DFT results

r2SCAN+rVV10 predicts that CdSnSbAs [#24] has a wavelength of the dip in R(λ) of 550 nm and a reflectivity at the dip wavelength of 36 %. r2SCAN+rVV10 gives C10H8CdN2O2S2 [P21/c] a conduction-band density-of-states effective mass of 6.8 mₑ, an effective DOS Nc (T = 300 K) of 4.5e+20 cm⁻³, an energy offset of the second conduction band from the first of 0.00 eV, an effective mass of holes of 4.7 mₑ, a mdh* of 6.9 mₑ and an effective density of states in the valence band at 300 K of 4.5e+20 cm⁻³.